Formula  Symmetry  Case  Functional  Work function Φ [eV]
MgPd2Sb  Fm-3m  (111) surface  r2SCAN+rVV10  4.82
Co3Fe4  R-3m  (11-20) surface plane  DFT-r2SCAN  4.88
RuMgGe  P4/nmm  (001) surface plane  r2SCAN+rVV10  3.17
Au2Pd3Mg3  Pbam  (010) surface plane  DFT-r2SCAN  4.40
CoB  Pnma  (210) surface plane, NM calculation  DFT-r2SCAN  5.33
NbCuSi  Pnma  (112) surface  DFT-r2SCAN  4.67
Al4Ag4Sc3  Immm  (100) surface plane  DFT-r2SCAN  3.55
Al4NiMg  Pmma  (011) surface plane, NM calculation  DFT-r2SCAN  3.83
HfZr2C2  C2/m  (131) surface  DFT-r2SCAN  3.45
In3NbTi4  I4/mmm  (112) surface plane  DFT-r2SCAN  4.03
Sn2Mg4Sr  P4_2/mnm  (211) surface plane  DFT-r2SCAN  3.64
Zr6ON2  Pnnm  (213) surface plane  DFT-r2SCAN  3.15
Pd7Mn3  C2/m  (110) surface plane  DFT-r2SCAN  4.62
ordered Hf0.75Zr2.25O  R32  (01-12) surface plane  DFT-r2SCAN  3.13
La13Ga2  P-1  (212) surface  DFT-r2SCAN  3.12
HfTiGe4  Amm2  (100) surface  DFT-r2SCAN  4.49